Computed values

Compound; System; Theory; Remark; Result
P-doped silica glass (PSG, atomic P/Si = 1/8, Si32P4O74 supercell); one N2 molecule, closest guest–host pair N···O at 2.60 Å, in one cell's bottleneck, bounded by a ring of 9 Si plus 9 O and centred 1.45 Å from the nearest atom of the glass without the guest; r2SCAN+rVV10; the glass is a bond-switching model; "hopping distance for the barrier crossing 3.5 Å; Δr_max of the glass atoms (initial to final state of the jump) 0.8 Å; energy barrier for that single jump from its higher-energy side at coarser settings 0.17 eV; energy barrier for that single jump from its lower-energy side at coarser settings 0.22 eV"
clean C54 TiSi2(001) surface; "surface Ti atom (bonded to 8 Si, and to N of the adsorbate; 0.1 Å above the adsorbate-free surface's top heavy atom) beside intact adsorbed HNMe2, areal coverage of 0.64 per square nanometer"; r2SCAN on r2SCAN+rVV10 geometries; "the thin slab distorts; the surface is metastable, as it has a lower form"; "Ti Bader charge (ground state) 1.33 e; Bader charge on Ti in the core-hole state, including the charge of the hole 0.93 e"
pristine (-111) facet of m-HfO2; "surface Hf atom (bonded to 6 O, and to F of the adsorbate; 1.1 Å below the adsorbate-free surface's top heavy atom) beside intact adsorbed hexafluoroacetylacetone (enol), areal coverage of 0.76 per square nanometer"; r2SCAN ΔSCF on r2SCAN+rVV10 geometries; "its lab check passed, but had no case like this; at best metastable, as a reacted form is lower; less sure for a transition metal in a compound"; "Hf 4f7/2 binding energy shift relative to the substrate peak 0.15 eV; initial-state contribution to the Hf 4f7/2 core-level shift relative to the substrate peak 0.06 eV; final-state (screening) contribution to the Hf 4f7/2 binding energy shift from the substrate line 0.09 eV"
clean (110) facet of W; "MoCl5 adsorbed on a full inhibitor layer of 1,3-dimethylimidazol-2-ylidene (bound by IMe → C5H7N2* + ½ H2; 3.4 per nm²), 1.48 nm² supercell, gas pressure 10 Pa"; transition-state theory on r2SCAN+rVV10; "not checked against measurements; with estimated vibrations"; log₁₀ of the equilibrium fractional surface coverage of the undissociated molecule at 400 °C, reactions excluded 0.0
HfO2 on Si(001) with a nitrided SiO2 interfacial layer; "O atom (bonded to 2 Si at 1.62 to 1.72 Å with an angle of 144°; 3.4 Å from the defect's centre; 1.2 Å into the amorphous SiO2 from the Si/SiO2 interface at the channel's lower face) at a Si dangling bond (backed by three Si) (charge -1; 0.2 Å into the Si from the Si/SiO2 interface at the channel's lower face) in a stack"; PBEsol ΔSCF on HSE06 geometries; "atoms' shifts narrowly missed their lab check; one small model of the interface"; "E_B(O 1s, with defect) − E_B(O 1s, same atom without defect) -0.41 eV; initial-state contribution to the O 1s core-level shift relative to the same atom without the defect -0.42 eV; contribution of final-state screening to the oxygen 1s XPS shift compared with the same atom without the defect 0.01 eV"
TiN(111) with a complete O monolayer at the would-be N positions and 1/3 ML of H bound to O; O atom (bonded to C, and to Ti of the surface) of intact adsorbed benzaldehyde, areal coverage of 1.08 per square nanometer; r2SCAN on r2SCAN+rVV10 geometries; "an idealized termination; a bond of the surface opens"; "O Bader charge (ground state) -1.10 e; Bader charge on O in the core-hole state, including the charge of the hole -0.69 e; ΔN_Bader of the adsorbate (core-hole state minus ground state, overestimates charge transfer) 0.56"
an SnS-type monolayer of GeS; at +2% strain along the zigzag axis with the other axis held, uniform polarization reversal at fixed lattice; HSE06 on r2SCAN+rVV10 geometries; "not checked against measurements; not at this method's own saddle"; FE switching barrier height 543.60 meV per 4-atom cell
an isolated pair of neutral B and Bi atoms; lowest electronic state found, the interaction energy over the bare nuclei's repulsion; scalar-relativistic r2SCAN; "not checked against measurements; lacks spin-orbit coupling, which matters here"; "screening function of the repulsive pair potential at 0.8 Å 0.0196; screening function of the repulsive pair potential at 0.9 Å 0.0138; screening function of the repulsive pair potential at 1 Å 0.00980; screening function of the repulsive pair potential at 1.1 Å 0.00692; screening function of the repulsive pair potential at 1.2 Å 0.00480; screening function of the repulsive pair potential at 1.3 Å 0.00322"